At the r2SCAN+rVV10 level, a shorted capacitor of polar (Pca21) Hf0.5Zr0.5O2 (001) between W(110) electrodes (8 cation planes thick, ordered alloy, bcc W strained to fit the film, abrupt single-domain model, polarization counted from cubic fluorite, with 1 O removed for each outermost cation at its top interface, polarized away from the top interface, at the interface that the polarization points toward) (remark: not checked against measurements) shows an areal density of contacts from the film's Hf to the electrode's W of 15.1 per nm², a shortest length of contacts from the film's Hf to the electrode's W of 2.84 Å and a mean length of contacts from the film's Hf to the electrode's W of 3.30 Å.